Simulation summary

PET-MAD-S 1.6 (machine-learned potential) run on monoclinic Y3Ru2Ge4 [C2/m] finished: shear modulus (Hill average) = 47.33 GPa, Young's modulus (Hill average) = 121.9 GPa, Poisson's ratio (Hill average) = 0.287, longitudinal speed of sound in a polycrystal = 4.736 km/s, transverse speed of sound in a polycrystal = 2.586 km/s, elastic Debye temperature = 317.4 K
MACE-MPA-0 (machine-learned potential) run on monoclinic In5P2As2Sb [Cm] finished: shear modulus (Hill average) = 21.73 GPa, Young's modulus (Hill average) = 57.52 GPa, Poisson's ratio (Hill average) = 0.323, Vickers hardness (empirical estimate) = 3.282 GPa, longitudinal speed of sound in a polycrystal = 4.030 km/s, transverse speed of sound in a polycrystal = 2.059 km/s
LC-ωPBE run on RbLuPo2 [R-3m] finished: shear modulus (Hill average) = 18.09 GPa, Young's modulus (Hill average) = 45.02 GPa, Poisson's ratio (Hill average) = 0.244, longitudinal speed of sound in a polycrystal = 2.689 km/s, transverse speed of sound in a polycrystal = 1.565 km/s, elastic Debye temperature = 153.6 K
PET-OMAD-S (machine-learned potential) run on tetragonal Mg4Rh5Ge [P4/mmm] finished: shear modulus (Hill average) = 65.53 GPa, Young's modulus (Hill average) = 168.9 GPa, elastic constant C11 = 214.3 GPa, elastic constant C12 = 104.9 GPa, elastic constant C13 = 95.75 GPa, elastic constant C33 = 184.7 GPa
PET-MAD-S 1.6 (machine-learned potential) run on hexagonal Ti6CuTe2 [P-62m] finished: shear modulus (Hill average) = 60.96 GPa, Young's modulus (Hill average) = 156.8 GPa, elastic constant C11 = 201.9 GPa, elastic constant C12 = 86.91 GPa, elastic constant C13 = 84.28 GPa, elastic constant C33 = 187.8 GPa
PET-OMat-S+D3(BJ) (machine-learned potential) run on monoclinic CaCuAuSiSe4 [C2] finished: shear modulus (Hill average) = 12.36 GPa, Young's modulus (Hill average) = 33.81 GPa, highest zone-centre vibration of the computed cell = 406.6 cm⁻¹, Poisson's ratio (Hill average) = 0.367, longitudinal speed of sound in a polycrystal = 3.129 km/s, transverse speed of sound in a polycrystal = 1.433 km/s
SevenNet-l3i5+D3(BJ) (machine-learned potential) run on Cs3RbPd2Se4 [Cm] finished: shear modulus (Hill average) = 10.81 GPa, Young's modulus (Hill average) = 28.73 GPa, highest zone-centre vibration of the computed cell = 199.0 cm⁻¹, energy of mixing from Rb2PdSe2 and Cs2PdSe2 in the Immm structure = 3.904 meV/atom, Poisson's ratio (Hill average) = 0.329, longitudinal speed of sound in a polycrystal = 2.815 km/s
SevenNet-0 (machine-learned potential) run on WPt2Ni2 [C2/m] (remark: doubtful: it relaxed to a cell whose proportions differ from the given one's by over 8%) finished: shear modulus (Hill average) = 59.59 GPa, Young's modulus (Hill average) = 165.8 GPa, Poisson's ratio (Hill average) = 0.391, longitudinal speed of sound in a polycrystal = 4.441 km/s, transverse speed of sound in a polycrystal = 1.877 km/s, elastic Debye temperature = 264.9 K
SevenNet-0 (machine-learned potential) run on tetragonal Sc6IrRh3Sn2 [I4mm] finished: shear modulus (Hill average) = 25.18 GPa, Young's modulus (Hill average) = 70.56 GPa, highest zone-centre vibration of the computed cell = 213.4 cm⁻¹, energy of mixing from Sc3Ir2Sn and Sc3Rh2Sn in the P4/mmm structure = -4.958 meV/atom, Poisson's ratio (Hill average) = 0.401, longitudinal speed of sound in a polycrystal = 4.555 km/s
PET-OMat-S (machine-learned potential) run on monoclinic Hf8Ni6CuAu [Cm] finished: shear modulus (Hill average) = 44.17 GPa, Young's modulus (Hill average) = 120.3 GPa, highest zone-centre vibration of the computed cell = 221.0 cm⁻¹, energy of mixing from Hf4Ni3Au and Hf4Ni3Cu in the Pm structure = -0.072 meV/atom, Poisson's ratio (Hill average) = 0.362, longitudinal speed of sound in a polycrystal = 4.021 km/s
PET-MAD-S 1.6 (machine-learned potential) run on orthorhombic RaBiO2I [Cmcm] finished: shear modulus (Hill average) = 17.16 GPa, Young's modulus (Hill average) = 44.06 GPa, Poisson's ratio (Hill average) = 0.284, longitudinal speed of sound in a polycrystal = 2.805 km/s, transverse speed of sound in a polycrystal = 1.540 km/s, elastic Debye temperature = 169.8 K
PET-OMAD-S (machine-learned potential) run on monoclinic Pb2CN2Cl2 [C2/m] finished: shear modulus (Hill average) = 14.33 GPa, Young's modulus (Hill average) = 38.39 GPa, Poisson's ratio (Hill average) = 0.339, longitudinal speed of sound in a polycrystal = 3.147 km/s, transverse speed of sound in a polycrystal = 1.552 km/s, elastic Debye temperature = 188.2 K